Calculations on the (100) face of NaCd<sub>2</sub>InS<sub>4</sub> (sodium cadmium indium sulfide) in I-42m (thickness t = 9.0 Å) with GGA-PBEsol yield an ionization potential (IP) of 5.73 eV.
Calculations on MoWVSnS<sub>8</sub> in Cm with HSEsol yield a density of states N(E) averaged over approximately E<sub>F</sub> ± 0.4 eV of 0.137 states/eV per atom, a spin polarisation of the electronic states near the Fermi level of 36.37 % and a maximum spin magnetic moment on a single atom of 1.268 μ_B.
With r²SCAN, we obtain for Ir4Ni in R-3m a cell length a of 2.699 Å and a c-axis lattice parameter of 32.28 Å.
With r²SCAN+SOC, we obtain for substitutional indium on the tin site in SnHg<sub>3</sub>S<sub>4</sub> (tin mercury sulfide) in I-42m (1/4 substitution) a substitution energy E<sub>sub</sub> of -0.82 eV.